formula & space group & system & method & remark & result \\
\hline
orthorhombic ordered Ge₀.₃₇₅Si₀.₆₂₅ & No. 38 & - & SevenNet-l3i5 (machine-learned potential) & without LO-TO splitting & top zone-centre optical mode 437 cm-1 \\
orthorhombic FeCoPtNi & No. 47 & - & GGA-PBEsol & - & D(E) averaged from about 0.2 eV below to about 0.2 eV above E_F 0.757 states/eV per atom; average v_F 3.553 10⁵ m/s; spin polarisation in the vicinity of the Fermi level -49.76 %; maximum site-projected spin moment 2.908 μB \\
tetragonal ordered BaZr₀.₅Ti₀.₅O₃ & No. 123 & +1.5% isotropic strain within the (001) plane & GGA-PBE & - & strain component in the direction normal to (001) -0.892 % \\
orthorhombic MnIrNiSn₇ & No. 42 & - & GGA-PBE & - & formation energy -0.08 eV per atom \\